| crystal | system | method | remark | result |
|---|---|---|---|---|
| GaP | La-for-Ga substitution, neutral | r2SCAN + T-matrix and Boltzmann transport | this method missed its lab check; rough, as an atom is too loosely held to be harmonic | κ_lat(300 K) at a defect concentration of 1×10¹⁷ cm⁻³ 103 W m⁻¹ K⁻¹; lattice thermal conductivity κL (300 K, 1e18 defects/cm³) 97.1 W m⁻¹ K⁻¹; κph (T = 300 K, n_def = 1 × 10¹⁹ cm⁻³) 68.1 W m⁻¹ K⁻¹; lattice contribution to the thermal conductivity at 300 K with 1 × 10²⁰ defects per cm³ 27.9 W m⁻¹ K⁻¹; κ_lat(300 K) at a defect concentration of 1×10²¹ cm⁻³ 8.53 W m⁻¹ K⁻¹ |
| amorphous 2:2:1 indium-gallium-zinc oxide | Ga atom (bonded to 4 O at 1.80 to 1.89 Å) (the higher in coupling of 2 such), defect-free, quenched sample 2 | LAK on r2SCAN geometries | such values missed their lab check; a learned potential made the glass | gallium-71 quadrupolar coupling C_Q -19.5 MHz |
| one ruthenium atom incorporated on the iridium sublattice of IrSi at 3.5 Å below the silicon-terminated (011) face | axes b < a < c | rev-vdW-DF2 | this method missed its lab check on pure metals | E_sub (Ru replacing Ir, solid Ru and Ir as references) 0.35 eV |
| HfO2, tetragonal, S.G. P42/nmc, cation sites 6.25% Y and 6.25% Ta | clamped to the polar phase's (001) plane at 0% biaxial strain, in its own lowest orientation, one quasi-random Hf28Y2Ta2O64 cell | HSE06 on r2SCAN+rVV10 geometries | not checked against measurements; the tetragonal cell is distorted, and is tetragonal only on average | calculated band gap (counting any defect levels) 5.53 eV |
| surface reaction Ir(CO)3(ads) + AlH3Cl(ads) → IrH(CO)3(ads) + AlH2Cl(ads) on Ir(111) | - | RPBE//rev-vdW-DF2 | this method puts whole depositions too far uphill; a bond is so stretched that an adsorbate may be little more than its pieces | reaction energy E_rxn, non-interacting separate adsorbates 0.17 eV |
| decomposition of chemisorbed or physisorbed CoH(PF3)4 to surface-bound Co(PF3)4 and H on Al/Co-terminated CoAl(110) | - | harmonic transition-state theory on rev-vdW-DF2 | this method missed its lab check on barriers | lg(k_fwd/s⁻¹) at 200 °C 11.1; lg(k_fwd/s⁻¹) at 300 °C 11.5; lg(k_fwd/s⁻¹) at 400 °C 11.8; log10 of the backward rate constant in site⁻¹ s⁻¹ at 300 °C and unit coverages -2.6; base-10 logarithm of the reactive sticking coefficient at 300 °C -1.9 |
| [ZrBr(OH)3(H2O)2] in water | distorted octahedral, singlet | ωB97M-V/SMD//B3LYP-D4 with no outer waters | - | HOMO eigenvalue -9.685 eV; LUMO energy (may be a diffuse state) 0.482 eV; Gibbs energy of solvation in a continuum solvent -171.2 kJ/mol; dipole moment 13.89 D |
| gas-phase dissociative ionization e⁻ + SiH2Me2 → SiH2Me⁺ + CH3 + 2 e⁻ | - | CCSD(T)//ωB97X-D3(BJ) | not checked against measurements | 0 K thermochemical threshold energy 11.17 eV |